First-principles data

Compound; Case; Theory; Remark; Ferroelectric switching barrier [meV per formula unit]
Ga-doped wurtzite ZnO with Ga on 8.33% of cation sites and charge-compensating vacancies on 4.17% of cation sites; 0 GPa, one Zn₄₂Ga₄O₄₈ quasirandom supercell, spatially uniform +P to −P switching through P6_3/mmc; HSE06 on r2SCAN+rVV10 geometries; not checked against measurements; 105.1